Computed values

Calculations on zirconium nitride fluoride (P4/nmm, tetragonal) with hybrid DFT (HSE06) yield a computed direct gap Eg^dir of 3.46 eV. Calculations on potassium trichlorocadmate (Pnma, orthorhombic) with hybrid DFT (HSE06) yield a computed direct gap Eg^dir of 5.23 eV. With hybrid DFT (HSE06), we obtain for Tl3GaS3 (P-1) a computed direct gap Eg^dir of 2.14 eV. Calculations on SbAsSe3 (P21/c, monoclinic) with hybrid DFT (HSE06) yield a computed direct gap Eg^dir of 1.82 eV. Calculations on Pb2TeO5 (C2/c, monoclinic) with hybrid DFT (HSE06) yield a computed direct gap Eg^dir of 3.63 eV. With hybrid DFT (HSE06), we obtain for BaSc2Se4 (Pnma) a computed direct gap Eg^dir of 1.75 eV. Calculations on HfSiS4 (C2/m, monoclinic) with hybrid DFT (HSE06) yield a computed direct gap Eg^dir of 2.25 eV. Calculations on KAs4O6Br (P6/mmm, hexagonal) with hybrid DFT (HSE06) yield a computed direct gap Eg^dir of 4.48 eV. Calculations on PbHgF6 (R-3, rhombohedral) with hybrid DFT (HSE06) yield a computed direct gap Eg^dir of 3.11 eV. With hybrid DFT (HSE06), we obtain for LiSr2CuO4 (I4/mmm, tetragonal) a computed direct gap Eg^dir of 2.67 eV. With hybrid DFT (HSE06), we obtain for CsLuS2 (R-3m) a computed direct gap Eg^dir of 3.75 eV. Calculations on ZnBe2O3 (Cmc21, orthorhombic) with hybrid DFT (HSE06) yield a computed direct gap Eg^dir of 5.79 eV.